We ran r2SCAN+rVV10 on the clean Rh(111) surface after uptake of 5.4 I atoms/nm² (0.75 nm² cell) (remark: from a provisional projection; r2SCAN+rVV10's magnetism here may be an artefact) and found that its avg. I-Rh ICOHP (fcc hollow, added I bonded to 3 Rh) is -1.74 eV and its average ICOBI-derived bond order between an added I atom in an fcc hollow and its 3 bonded Rh neighbors is 0.30.